DFT results

At the HSE06 hybrid DFT level, Cd2FeI6 (P-31m) shows a calculated band gap of 2.95 eV. According to HSE06 hybrid DFT, BiCd3O6 (bismuth cadmium oxide) (R-3, No. 148) has a calculated band gap of 0.00 eV. According to DD-r²SCANH with spin-orbit coupling, SrBi2O4 (strontium bismuth oxide) (C2/m, No. 12) has a calculated band gap of 4.32 eV. At the DD-r²SCANH with spin-orbit coupling level, Zn2Li3SbO6 (C2/m, No. 12) shows a calculated band gap of 6.10 eV. According to an optimally tuned hybrid with spin-orbit coupling, SbAsS3 (Pnma) has a calculated band gap of 1.89 eV. In the lab, SbAsS3 (amorphous) shows an optical gap of 1.87 eV (film, 298 K, indirect allowed Tauc fit, after 532 nm laser illumination, optical transmission). At the HSE06 hybrid DFT level, AgZn2GaSe4 (silver zinc gallium selenide) (I-42m, No. 121) shows a calculated band gap of 1.88 eV. According to HSE06 hybrid DFT, Ag2HgI2 (silver mercury iodide) (R-3m, No. 166) has a calculated band gap of 1.82 eV. At the an optimally tuned hybrid with spin-orbit coupling level, NaCs2AsBr6 (Fm-3m, No. 225) shows a calculated band gap of 4.19 eV.